Calculated properties

GGA-PBEsol run on Al2Ga2P3Sb in #5, at 1.5 GPa (remark: without LO-TO splitting) finished: highest-frequency Γ mode without LO–TO splitting = 443 cm-1
AM05 run on Al2Ag3TaTi4 in #99, on the lattice of Ti4TaRu3Al2 finished: net magnetization = 0.0 μB per atom